Task: estimate the PBEsol result for tantalum disilicide (TaSi2) (space group P6/mmm) (remark: doubtful).
Answer: D(E) averaged from about 0.2 eV below to about 0.2 eV above EF 0.396 states/eV per atom and average Fermi velocity 9.070 10⁵ m/s

Task: estimate the r2SCAN+rVV10 result for LuGaPb (space group Imma).
Answer: D(E) averaged from about 0.2 eV below to about 0.2 eV above EF 0.536 states/eV per atom

Q: What does PBE give for WMn2Sn (space group Fm-3m) (biaxial ε∥ = +1.2%, (001) plane) (remark: doubtful)?
A: The D(E) averaged from about 0.2 eV below to about 0.2 eV above EF is 0.319 states/eV per atom.

Q: What does r2SCAN give for TaW (space group Pm-3m)?
A: The D(E) averaged from about 0.2 eV below to about 0.2 eV above EF is 0.727 states/eV per atom and the average Fermi velocity is 6.791 10⁵ m/s.

Q: What does RPBE give for LiAg2Ga (space group Fm-3m) (in the unit cell of LiAg2Al)?
A: The D(E) averaged from about 0.2 eV below to about 0.2 eV above EF is 0.267 states/eV per atom and the average Fermi velocity is 12.33 10⁵ m/s.

Q: What does revPBE give for HfNbO4 (space group P-4m2) (at 5 GPa)?
A: The D(E) averaged from about 0.2 eV below to about 0.2 eV above EF is 0.649 states/eV per atom.

Task: estimate the PBE result for Li2Fe2PAs (space group P4mm).
Answer: D(E) averaged from about 0.2 eV below to about 0.2 eV above EF 0.567 states/eV per atom

Task: estimate the r2SCAN result for Si5C4Ge (space group Imm2).
Answer: D(E) averaged from about 0.2 eV below to about 0.2 eV above EF 0.074 states/eV per atom

Q: What does rSCAN give for TiTa2Nb2Ru5 (space group P4/mmm)?
A: The D(E) averaged from about 0.2 eV below to about 0.2 eV above EF is 0.831 states/eV per atom.

Q: What does LDA give for Si3C2 (space group Imm2)?
A: The D(E) averaged from about 0.2 eV below to about 0.2 eV above EF is 0.137 states/eV per atom.

Task: estimate the LAK result for La2AlGaS6 (space group P4/mmm) (remark: doubtful).
Answer: D(E) averaged from about 0.2 eV below to about 0.2 eV above EF 0.055 states/eV per atom

Q: What does PBEsol give for WVSe4 (space group P-6m2)?
A: The D(E) averaged from about 0.2 eV below to about 0.2 eV above EF is 0.233 states/eV per atom, the spin polarisation in the vicinity of the Fermi level is -29.40 % and the maximum local spin moment is 1.096 Bohr magnetons.

Q: What does AM05 give for AuZn3 (space group Pm-3m) (in the unit cell of AuCu3) (remark: doubtful)?
A: The D(E) averaged from about 0.2 eV below to about 0.2 eV above EF is 0.197 states/eV per atom.

Q: What does PBEsol+D3(BJ) give for AgSbTe2 (space group P4/mmm) (remark: doubtful)?
A: The D(E) averaged from about 0.2 eV below to about 0.2 eV above EF is 0.422 states/eV per atom and the average Fermi velocity is 5.409 10⁵ m/s.

Q: What does revPBE give for Co3Pt2Ni3 (space group Pm)?
A: The D(E) averaged from about 0.2 eV below to about 0.2 eV above EF is 1.111 states/eV per atom, the spin polarisation in the vicinity of the Fermi level is -70.68 % and the maximum local spin moment is 1.823 Bohr magnetons.

When Fe0.5Ni0.5 (alloy, Fm-3m) is measured, the ordered moment is 2.54 μB (single crystal, for Fe, 300 K, disordered, neutron scattering).
Task: estimate the r2SCAN result for NiFe (space group P4mm).
Answer: D(E) averaged from about 0.2 eV below to about 0.2 eV above EF 0.708 states/eV per atom, spin polarisation in the vicinity of the Fermi level -58.75 % and maximum local spin moment 2.921 Bohr magnetons

Task: estimate the PBE result for PtNiGeSi (space group Pm) (biaxial ε∥ = +2.4%, (001) plane).
Answer: D(E) averaged from about 0.2 eV below to about 0.2 eV above EF 0.336 states/eV per atom, E_strained − E_unstrained 10.76 meV/atom and ⟨σ∥⟩ (tension positive) 4.810 GPa

Q: What does RPBE give for ZrNbC2 (space group R-3m) (in the unit cell of VNbC2)?
A: The D(E) averaged from about 0.2 eV below to about 0.2 eV above EF is 0.269 states/eV per atom and the average Fermi velocity is 6.897 10⁵ m/s.

Q: What does PBE give for RuMoCN (space group P-6m2) (at a pressure of 6 GPa)?
A: The D(E) averaged from about 0.2 eV below to about 0.2 eV above EF is 0.673 states/eV per atom.

Q: What does vdW-DF2 give for PdNi2 (space group Immm)?
A: The D(E) averaged from about 0.2 eV below to about 0.2 eV above EF is 1.804 states/eV per atom, the average Fermi velocity is 2.018 10⁵ m/s, the spin polarisation in the vicinity of the Fermi level is -83.68 % and the maximum local spin moment is 0.750 Bohr magnetons.

Q: What does rSCAN give for anatase IrO2 (space group I41/amd)?
A: The D(E) averaged from about 0.2 eV below to about 0.2 eV above EF is 0.604 states/eV per atom.

Task: estimate the PBE result for ZrTi4N5 (space group Immm).
Answer: D(E) averaged from about 0.2 eV below to about 0.2 eV above EF 0.433 states/eV per atom

Task: estimate the LDA result for Ca2BiNbO6 (space group P4/mmm) (remark: doubtful).
Answer: D(E) averaged from about 0.2 eV below to about 0.2 eV above EF 0.137 states/eV per atom

Q: What does PBE give for TaVC2 (space group P-6m2)?
A: The D(E) averaged from about 0.2 eV below to about 0.2 eV above EF is 0.573 states/eV per atom and the average Fermi velocity is 4.425 10⁵ m/s.

Task: estimate the PBE result for hexagonal tungsten mononitride (space group P-6m2) (biaxial ε∥ = +2%, (0001) plane) (remark: doubtful: the k-mesh, or the interpolation on it, may be too coarse).
Answer: D(E) averaged from about 0.2 eV below to about 0.2 eV above EF 0.518 states/eV per atom

Task: estimate the PBEsol result for Mg2LaTaO6 (space group P4/mmm).
Answer: D(E) averaged from about 0.2 eV below to about 0.2 eV above EF 0.226 states/eV per atom

Q: What does optB88-vdW give for BeAu2 (space group I4/mmm)?
A: The D(E) averaged from about 0.2 eV below to about 0.2 eV above EF is 0.245 states/eV per atom and the average Fermi velocity is 11.19 10⁵ m/s.

Q: What does PBEsol give for Cs2AuF4 (space group I4/mmm) (biaxial ε∥ = +1.2%, (001) plane)?
A: The D(E) averaged from about 0.2 eV below to about 0.2 eV above EF is 0.340 states/eV per atom, the E_strained − E_unstrained is 0.279 meV/atom and the ⟨σ∥⟩ (tension positive) is 0.574 GPa.

Q: What does LDA give for MnFeCo6 (space group P4/mmm) (-0.8% [110] uniaxial strain)?
A: The D(E) averaged from about 0.2 eV below to about 0.2 eV above EF is 1.547 states/eV per atom, the spin polarisation in the vicinity of the Fermi level is 26.21 %, the maximum local spin moment is 1.949 Bohr magnetons, the E_strained − E_unstrained is 0.920 meV/atom and the σ_uniaxial (tensile > 0) is -3.836 GPa.

Task: estimate the PBE result for TiHfNbN3 (space group P3m1) (in the unit cell of TiTaNbN3).
Answer: D(E) averaged from about 0.2 eV below to about 0.2 eV above EF 0.379 states/eV per atom

Q: What does PBEsol give for Mo2Ir (space group Fm-3m) (in the unit cell of Mo2Co)?
A: The D(E) averaged from about 0.2 eV below to about 0.2 eV above EF is 0.771 states/eV per atom and the average Fermi velocity is 4.724 10⁵ m/s.

Q: What does r2SCAN give for SiGe (space group P6_3/mmc)?
A: The D(E) averaged from about 0.2 eV below to about 0.2 eV above EF is 0.341 states/eV per atom and the energy per atom referenced to the Pmma structure is 461.1 meV/atom.